Calculated properties

NbMo<sub>2</sub>CrO<sub>6</sub> [R3] was studied in DFT-PBEsol (remark: doubtful), where its V/N equals 10.2 Å³/atom.

Within PET-OMat-S (machine-learned potential), SnSi2 [I-4m2] (-2% biaxial strain in the (001) plane) is found to have a V/N of 24.5 Å³/atom.

TiMoS<sub>3</sub>Se [P3m1] was studied in rVV10, where its V/N equals 19.7 Å³/atom.

Within vdW-DF-cx, CaH<sub>4</sub>S<sub>2</sub>Br<sub>2</sub> [C2/m] is found to have a V/N of 20.3 Å³/atom.

RuZn<sub>6</sub> [Fm-3m] was studied in vdW-DF-cx, where its V/N equals 14.7 Å³/atom.

Sn<sub>2</sub>GePb<sub>5</sub> [Cmm2] was studied in r2SCAN+SOC, where its V/N equals 37.8 Å³/atom.

Y<sub>2</sub>HfP<sub>3</sub> [P-3m1] was studied in r2SCAN+SOC, where its V/N equals 20.9 Å³/atom.

Within TM, TiWInC [P6<sub>3</sub>mc] is found to have a V/N of 14.4 Å³/atom.